DFT results

Within r2SCAN, Na3RuH7 (space group P42/mnm) is found to have an average phonon frequency of the Na atoms of 152 cm-1, an average phonon frequency of the Ru atoms of 176 cm-1 and an average phonon frequency of the H atoms of 1068 cm-1.